Q: What does PBEsol+SOC give for D022 Al<sub>3</sub>Ta?
A: The computed band gap is 0.0 eV.
As measured, it has a band gap of 0 eV (metallic, no gap).

Task: estimate the GLLB-SC result for O<sub>4</sub>SZn (F-43m) (pressure: 6 GPa).
Answer: computed band gap 8.6 eV